Computed values

According to DD-r²SCAN, the (V_O + V_Al) complex in alpha-Al2O3 (in its lowest form at each charge) (remark: the supercell may bias an open shell's anisotropy; not checked against measurements) has a dE_f/dε for biaxial strain in the (001) plane, tension positive, q = 0 of -83 meV/%, a lowest slope of formation energy vs. tensile strain among defect orientations, uniaxial stress along [100], charge 0 of -76 meV/% and a maximum ∂E_form/∂ε over orientations, uniaxial tension along [100] with lateral relaxation, charge state 0 of 12 meV/%.
At the ωB97X-D3(BJ) level, the gas-phase silylation Ir(Me-amd)(CO)2 + SiH4 → Ir(SiH3)(CO)2 + HMe-amd (HMe-amd: N,N'-dimethylacetamidine, Me-amd: N,N'-dimethylacetamidinate) shows a relative entropy ΔS of the singlet TS in step 2 of 2 at 298 K and 1 bar (separated reactants as zero) of -157.4 J/(mol K) and a ZPE correction to the TS enthalpy relative to the isolated reactants (singlet surface, step 2 of 2) of 1.3 kJ/mol.